DFT results

When substitutional F at the O site in a-InGaZnO with In:Ga:Zn = 2:3:1 (oxygen position formerly bound to one gallium (1.83 Å) and two indium atoms (2.01, 2.33 Å)) is calculated with HSE06 (remark: a learned potential made the glass; not checked against measurements; one site in one model), the reaction energy of filling the O vacancy (negative if favourable) (from ½F2, charge 0 when empty and +1 when filled, Fermi level at the conduction band minimum) is -3.24 eV and the reaction energy of filling the O vacancy (negative if favourable) (from ½F2, charge +2 when empty and +1 when filled, Fermi level at the conduction band minimum) is -5.14 eV.
When amorphous In2O3 with one O atom replaced by N (at an O position whose bonds to In were 2.10, 2.18, 2.21 and 2.22 Å long before the defect was created) is calculated with r2SCAN (remark: a learned potential made the glass; not checked against measurements, and a related check on crystals missed; one site in one model), the reaction energy of filling the O vacancy (negative if favourable) (from ½N2, charge +2 when empty and -1 when filled, Fermi level at the conduction band minimum) is 2.95 eV.
We ran r2SCAN on one Cl atom replacing one O atom in amorphous In-Zn oxide (In:Zn atomic ratio 1:1) (original O-site coordination: 1 Zn + 3 In at 1.97, 2.17, 2.17 and 2.22 Å, respectively) (remark: a learned potential made the glass; not checked against measurements; one site in one model) and found that its reaction energy of filling the O vacancy (negative if favourable) (from ½Cl2, charge 0 when empty and +1 when filled, Fermi level at the conduction band minimum) is -2.56 eV and its reaction energy of filling the O vacancy (negative if favourable) (from ½Cl2, charge +2 when empty and +1 when filled, Fermi level at the conduction band minimum) is -1.73 eV.
When F on O's site in amorphous InGaZnO4 (cooled at 270 K/ps) (at an O site originally bonded to Ga at 1.90 Å, Zn at 1.98 Å, Zn at 2.05 Å, In at 2.19 Å) is calculated with r2SCAN (remark: a learned potential made the glass; not checked against measurements; one site in one model), the reaction energy of filling the O vacancy (negative if favourable) (from ½F2, charge 0 when empty and +1 when filled, Fermi level at the conduction band minimum) is -5.38 eV and the reaction energy of filling the O vacancy (negative if favourable) (from ½F2, charge +2 when empty and +1 when filled, Fermi level at the conduction band minimum) is -3.92 eV.
When one N atom replacing one O atom in amorphous In-Ga oxide (In:Ga atomic ratio 1:1) (oxygen position formerly bound to one gallium (1.81 Å) and two indium atoms (2.05, 2.21 Å)) is calculated with DD-PBE0 (remark: a learned potential made the glass; not checked against measurements, and a related check on crystals missed; one site in one model), the reaction energy of filling the O vacancy (negative if favourable) (from ½N2, charge 0 when empty and -1 when filled, Fermi level at the conduction band minimum) is 0.70 eV and the reaction energy of filling the O vacancy (negative if favourable) (from ½N2, charge +2 when empty and -1 when filled, Fermi level at the conduction band minimum) is -0.13 eV.
When substitutional N at the O site in a-InGaZnO with In:Ga:Zn = 1:1:2 (nearest neighbors of the original O atom: Ga (1.92 Å), Zn (1.94 Å), Zn (2.03 Å), In (2.20 Å)) is calculated with r2SCAN (remark: a learned potential made the glass; not checked against measurements, and a related check on crystals missed; one site in one model), the reaction energy of filling the O vacancy (negative if favourable) (from ½N2, charge 0 when empty and -1 when filled, Fermi level at the conduction band minimum) is 0.19 eV and the reaction energy of filling the O vacancy (negative if favourable) (from ½N2, charge +2 when empty and -1 when filled, Fermi level at the conduction band minimum) is 0.61 eV.
When substitutional F at the O site in a-InGaZnO with In:Ga:Zn = 3:1:1 (oxygen position formerly bound to one zinc (1.91 Å) and two indium atoms (2.02, 2.03 Å)) is calculated with DD-PBE0 (remark: a learned potential made the glass; not checked against measurements; one site in one model), the reaction energy of filling the O vacancy (negative if favourable) (from ½F2, charge 0 when empty and +1 when filled, Fermi level at the conduction band minimum) is -3.50 eV.
When substitutional N at the O site in a-InGaZnO with In:Ga:Zn = 4:1:1 (O site coordinated by one Ga (2.00 Å), one Zn (2.07 Å) and two In (2.27, 2.30 Å) in the pristine host) is calculated with HSE06 (relaxed in HSE06) (remark: a learned potential made the glass; not checked against measurements, and a related check on crystals missed; one site in one model), the reaction energy of filling the O vacancy (negative if favourable) (from ½N2, charge +2 when empty and -1 when filled, Fermi level at the conduction band minimum) is 2.27 eV.
We ran r2SCAN on one F atom replacing one O atom in amorphous Ga-Zn oxide (Ga:Zn atomic ratio 1:5) (oxygen position formerly bound to one gallium (1.81 Å) and two zinc atoms (1.86, 1.92 Å)) (remark: a learned potential made the glass; not checked against measurements; one site in one model) and found that its reaction energy of filling the O vacancy (negative if favourable) (from ½F2, charge 0 when empty and +1 when filled, Fermi level at the conduction band minimum) is -4.56 eV and its reaction energy of filling the O vacancy (negative if favourable) (from ½F2, charge +2 when empty and +1 when filled, Fermi level at the conduction band minimum) is -4.13 eV.
When Cl on O's site in amorphous Ga-Zn oxide (Ga:Zn = 2:1) (at an O site originally bonded to Ga at 1.84 Å, Ga at 1.88 Å, Zn at 1.96 Å) is calculated with r2SCAN (remark: a learned potential made the glass; not checked against measurements; one site in one model), the reaction energy of filling the O vacancy (negative if favourable) (from ½Cl2, charge 0 when empty and +1 when filled, Fermi level at the conduction band minimum) is -2.05 eV and the reaction energy of filling the O vacancy (negative if favourable) (from ½Cl2, charge +2 when empty and +1 when filled, Fermi level at the conduction band minimum) is -2.65 eV.
We ran r2SCAN on substitutional N at the O site in a-InGaZnO with In:Ga:Zn = 2:1:3 (on the O site with neighbors In (2.10 Å), In (2.10 Å), Zn (2.17 Å) and In (2.26 Å) in the pristine host) (remark: a learned potential made the glass; not checked against measurements, and a related check on crystals missed; one site in one model) and found that its reaction energy of filling the O vacancy (negative if favourable) (from ½N2, charge 0 when empty and -1 when filled, Fermi level at the conduction band minimum) is 0.73 eV and its reaction energy of filling the O vacancy (negative if favourable) (from ½N2, charge +2 when empty and -1 when filled, Fermi level at the conduction band minimum) is 1.94 eV.
When amorphous Ga2O3 with one O atom replaced by F (at the position of a host O atom formerly bound to Ga (1.90 Å), Ga (1.90 Å) and Ga (1.98 Å)) is calculated with HSE06 (relaxed in HSE06) (remark: a learned potential made the glass; not checked against measurements; one site in one model), the reaction energy of filling the O vacancy (negative if favourable) (from ½F2, charge 0 when empty and +1 when filled, Fermi level at the conduction band minimum) is -3.78 eV and the reaction energy of filling the O vacancy (negative if favourable) (from ½F2, charge +2 when empty and +1 when filled, Fermi level at the conduction band minimum) is -5.06 eV.
When substitutional F at the O site in a-InGaZnO with In:Ga:Zn = 1:3:6 (nearest neighbors of the original O atom: Ga (1.85 Å), Zn (1.96 Å), Zn (2.05 Å), In (2.63 Å)) is calculated with DD-PBE0 (remark: a learned potential made the glass; not checked against measurements; one site in one model), the reaction energy of filling the O vacancy (negative if favourable) (from ½F2, charge 0 when empty and +1 when filled, Fermi level at the conduction band minimum) is -3.79 eV and the reaction energy of filling the O vacancy (negative if favourable) (from ½F2, charge +2 when empty and +1 when filled, Fermi level at the conduction band minimum) is -4.64 eV.
We ran HSE06 on one F atom replacing one O atom in amorphous In-Zn oxide (In:Zn atomic ratio 2:1) (at an O position whose bonds to In were 2.07, 2.15, 2.23 and 2.52 Å long before the defect was created) (remark: a learned potential made the glass; not checked against measurements; one site in one model) and found that its reaction energy of filling the O vacancy (negative if favourable) (from ½F2, charge 0 when empty and +1 when filled, Fermi level at the conduction band minimum) is -4.23 eV and its reaction energy of filling the O vacancy (negative if favourable) (from ½F2, charge +2 when empty and +1 when filled, Fermi level at the conduction band minimum) is -4.50 eV.
We ran HISS on one Cl atom replacing one O atom in amorphous Ga-Zn oxide (Ga:Zn atomic ratio 1:1) (O site originally coordinated by two Ga at 1.92 and 1.96 Å and two Zn at 2.00 and 2.21 Å) (remark: a learned potential made the glass; not checked against measurements; one site in one model) and found that its reaction energy of filling the O vacancy (negative if favourable) (from ½Cl2, charge 0 when empty and +1 when filled, Fermi level at the conduction band minimum) is -2.35 eV and its reaction energy of filling the O vacancy (negative if favourable) (from ½Cl2, charge +2 when empty and +1 when filled, Fermi level at the conduction band minimum) is -3.89 eV.
When substitutional Cl at the O site in a-InGaZnO with In:Ga:Zn = 5:1:3 (original O-site coordination: 1 Zn + 3 In at 2.10, 2.10, 2.12 and 2.33 Å, respectively) is calculated with r2SCAN (remark: a learned potential made the glass; not checked against measurements; one site in one model), the reaction energy of filling the O vacancy (negative if favourable) (from ½Cl2, charge 0 when empty and +1 when filled, Fermi level at the conduction band minimum) is -2.46 eV and the reaction energy of filling the O vacancy (negative if favourable) (from ½Cl2, charge +2 when empty and +1 when filled, Fermi level at the conduction band minimum) is -1.44 eV.
We ran r2SCAN on substitutional F at the O site in a-InGaZnO with In:Ga:Zn = 2:1:1 (original O-site coordination: 1 Zn + 3 In at 1.98, 2.07, 2.15 and 2.28 Å, respectively) (remark: a learned potential made the glass; not checked against measurements; one site in one model) and found that its reaction energy of filling the O vacancy (negative if favourable) (from ½F2, charge 0 when empty and +1 when filled, Fermi level at the conduction band minimum) is -4.39 eV and its reaction energy of filling the O vacancy (negative if favourable) (from ½F2, charge +2 when empty and +1 when filled, Fermi level at the conduction band minimum) is -4.36 eV.
We ran r2SCAN on Cl on O's site in amorphous In-Ga-Zn oxide (In:Ga:Zn = 1:4:1) (at an O site originally bonded to Ga at 1.83 Å, Ga at 1.92 Å, Ga at 2.15 Å) (remark: a learned potential made the glass; not checked against measurements; one site in one model) and found that its reaction energy of filling the O vacancy (negative if favourable) (from ½Cl2, charge 0 when empty and +1 when filled, Fermi level at the conduction band minimum) is -2.17 eV and its reaction energy of filling the O vacancy (negative if favourable) (from ½Cl2, charge +2 when empty and +1 when filled, Fermi level at the conduction band minimum) is -2.07 eV.
We ran HISS on F on O's site in amorphous Ga-Zn oxide (Ga:Zn = 1:2) (at an O site originally bonded to Ga at 1.87 Å, Zn at 1.99 Å, Zn at 2.20 Å, Zn at 2.21 Å) (remark: a learned potential made the glass; not checked against measurements; one site in one model) and found that its reaction energy of filling the O vacancy (negative if favourable) (from ½F2, charge 0 when empty and +1 when filled, Fermi level at the conduction band minimum) is -3.79 eV and its reaction energy of filling the O vacancy (negative if favourable) (from ½F2, charge +2 when empty and +1 when filled, Fermi level at the conduction band minimum) is -5.75 eV.
We ran HSE06 (relaxed in HSE06) on F on O's site in amorphous In-Ga oxide (In:Ga = 3:1) (at an O site originally bonded to Ga at 1.84 Å, Ga at 1.98 Å, In at 2.24 Å, In at 2.43 Å) (remark: a learned potential made the glass; not checked against measurements; one site in one model) and found that its reaction energy of filling the O vacancy (negative if favourable) (from ½F2, charge +2 when empty and +1 when filled, Fermi level at the conduction band minimum) is -3.74 eV.
When one F atom replacing one O atom in amorphous In-Zn oxide (In:Zn atomic ratio 1:2) (O site originally coordinated by two Zn at 1.95 and 2.03 Å and two In at 2.12 and 2.51 Å) is calculated with HSE06 (remark: a learned potential made the glass; not checked against measurements; one site in one model), the reaction energy of filling the O vacancy (negative if favourable) (from ½F2, charge 0 when empty and +1 when filled, Fermi level at the conduction band minimum) is -4.55 eV and the reaction energy of filling the O vacancy (negative if favourable) (from ½F2, charge +2 when empty and +1 when filled, Fermi level at the conduction band minimum) is -4.21 eV.
We ran DD-PBE0 on N on O's site in amorphous Ga-Zn oxide (Ga:Zn = 5:1) (at an O site originally bonded to Ga at 1.83 Å, Ga at 1.86 Å, Ga at 1.93 Å) (remark: a learned potential made the glass; not checked against measurements, and a related check on crystals missed; one site in one model; includes a lasting rearrangement of the glass) and found that its reaction energy of filling the O vacancy (negative if favourable) (from ½N2, charge 0 when empty and -1 when filled, Fermi level at the conduction band minimum) is -1.72 eV and its reaction energy of filling the O vacancy (negative if favourable) (from ½N2, charge +2 when empty and -1 when filled, Fermi level at the conduction band minimum) is -4.95 eV.
When F on O's site in amorphous In-Ga-Zn oxide (In:Ga:Zn = 3:2:1) (at an O site originally bonded to Ga at 2.00 Å, In at 2.15 Å, In at 2.17 Å, In at 2.23 Å) is calculated with DD-PBE0 (remark: a learned potential made the glass; not checked against measurements; one site in one model), the reaction energy of filling the O vacancy (negative if favourable) (from ½F2, charge 0 when empty and +1 when filled, Fermi level at the conduction band minimum) is -4.51 eV and the reaction energy of filling the O vacancy (negative if favourable) (from ½F2, charge +2 when empty and +1 when filled, Fermi level at the conduction band minimum) is -4.58 eV.
When substitutional N at the O site in a-InGaZnO with In:Ga:Zn = 1:1:4 (at the oxygen position bound to zinc at 1.91, 1.95 and 1.96 Å and to indium at 2.18 Å before defect formation) is calculated with HSE06 (relaxed in HSE06) (remark: a learned potential made the glass; not checked against measurements, and a related check on crystals missed; one site in one model), the reaction energy of filling the O vacancy (negative if favourable) (from ½N2, charge 0 when empty and -1 when filled, Fermi level at the conduction band minimum) is 0.84 eV and the reaction energy of filling the O vacancy (negative if favourable) (from ½N2, charge +2 when empty and -1 when filled, Fermi level at the conduction band minimum) is 0.48 eV.
When substitutional N at the O site in a-InGaZnO with In:Ga:Zn = 4:2:3 (original O-site coordination: 1 Zn + 3 In at 1.94, 2.12, 2.24 and 2.28 Å, respectively) is calculated with HSE06 (relaxed in HSE06) (remark: a learned potential made the glass; not checked against measurements, and a related check on crystals missed; one site in one model), the reaction energy of filling the O vacancy (negative if favourable) (from ½N2, charge 0 when empty and -1 when filled, Fermi level at the conduction band minimum) is 0.44 eV and the reaction energy of filling the O vacancy (negative if favourable) (from ½N2, charge +2 when empty and -1 when filled, Fermi level at the conduction band minimum) is 0.35 eV.
When substitutional F at the O site in a-InGaZnO with In:Ga:Zn = 2:1:2 (O site, first coordination shell in the undefected structure: 2 Ga (1.82, 1.85 Å) + 1 Zn (1.98 Å)) is calculated with r2SCAN (remark: a learned potential made the glass; not checked against measurements; one site in one model), the reaction energy of filling the O vacancy (negative if favourable) (from ½F2, charge 0 when empty and +1 when filled, Fermi level at the conduction band minimum) is -4.90 eV and the reaction energy of filling the O vacancy (negative if favourable) (from ½F2, charge +2 when empty and +1 when filled, Fermi level at the conduction band minimum) is -4.10 eV.